DFT results

LiPr2Ni2 in P4/mbm, (110) surface
functional: RPBE
energy of hydrogen adsorption with the revised Perdew–Burke–Ernzerhof (RPBE) functional: -0.49 eV
RPBE adsorption energy of NH: -0.75 eV
H adsorption energy minus NH adsorption energy (RPBE): 0.26 eV

ScLiC in F4̄3m
functional: r2SCAN
net spin moment: 0.0 μB/atom

MgNaCs₁₃Ge₁₆ in P2₁/c
functional: r2SCAN
net spin moment: 0.0 μB/atom

Ga₃AsS₃ in R3m
functional: HSE06
calculated band gap: 2.0 eV

Ga₂Ni in Pmm2, (0 1 0)-oriented surface, non-spin-polarized
functional: r2SCAN
surface energy: 1.5 J/m²

TiAsTe₄ in Cm
functional: r2SCAN+D4
mass density: 6.28 g/cm3
N(EF): 0.016 per eV per atom

Al₁₀Ni₅Fe₄ in P4/m
functional: r2SCAN
mass density: 5.57 g/cm3
E_hull (compound itself excluded from the hull): 44 meV per atom
crystal binding energy relative to isolated atoms: 4.55 eV atom⁻¹
N(EF): 0.38 per eV per atom

KScZrTaN4 in R3m
functional: r2SCAN
mass density: 6.67 g/cm3
E_hull (compound itself excluded from the hull): 97 meV per atom
crystal binding energy relative to isolated atoms: 6.23 eV atom⁻¹
N(EF): 0.23 per eV per atom

iron rhodium in P4/nmm, (1 0 2)-oriented surface
functional: r2SCAN
surface energy: 2.2 J/m²

Ti₃Hf₃N₅ in C2/m, dilute O solute
functional: r2SCAN
E_sol(O_N): -4.72 eV
E_sol(O_N) at the solubility limit: 0.76 eV
ΔV per O-for-N substitution: -1.0 Å3

CsHf2P3 in P-3m1, (0001) surface
functional: r2SCAN+rVV10
surface energy: 0.6 J/m²

NiMgSi in P4/nmm, (0 0 1)-oriented surface
functional: learned potential, on a structure that it relaxed and DFT didn't
machine-learning force field (MLFF) adsorption energy ΔE_ads of H at a geometry relaxed only with the MLFF: -0.31 eV
CO adsorption energy from a machine learning potential (structure relaxed with that potential, not DFT): -0.48 eV
MLIP-predicted ΔE_H* − ΔE_CO* on a structure relaxed with the MLIP only: 0.18 eV